Calculated properties

Ge–Si bond cleavage in GeH2(SiH3)-SiH3 (a cluster model of SiGe) by OH⁻ in aqueous solution, 1 M etchant, +3 explicit H2O, direct reaction, no adduct formed by r2SCAN-D4/SMD//B3LYP-D4 (remark: this method missed its lab check; no saddle was found, so a constrained structure stands in for it) -> relative free energy of the first TS at 25 °C (Ge–O formation, Ge–Si rupture and H transfer, separated reactants taken as zero) 127.5 kJ/mol
NH2/NH-terminated amorphous Si3N4 (4.3 NH2/nm², 4.3 NH/nm²), reaction N-H* + Ru(tmm)(CO)3 → N-Ru(CO)3(tmm·H)* (Ru(tmm)(CO)3 = tricarbonyl(trimethylenemethane)ruthenium) at a full inhibitor layer of trichloro(propyl)silane (bound by Si(nPr)Cl3 + H* → SiC3H7Cl2* + HCl; 2.6 per nm²), simulation cell cross-section 1.16 nm² by r2SCAN+rVV10 (remark: not checked against measurements; a higher saddle may lie on the way; from a constrained structure, not a true saddle; its edge-sharing tetrahedra may be unusually reactive; one patch of a glass that a learned potential made; the slab has a lower form) -> energy of the transition state with respect to the separated reactants 2.24 eV, activation energy E_a referenced to the adsorbed state 2.86 eV, transition-state energy difference between the inhibited and uninhibited surfaces (inhibited − uninhibited, each at its best site) 1.86 eV